Calculations on Sc4Te4Se [I4/m] with r2SCAN meta-GGA yield a bulk elastic modulus of 55 GPa.
With r2SCAN+U, we obtain for KNaMo3O10 [Pnma] a ΔEf of -2.03 eV atom⁻¹.